First-principles data

With r2SCAN, we obtain for a substitutional Ti atom (TiC) in diamond (carbon) (uncharged) a Ti displacement from the ideal lattice site of 0.48 angstrom.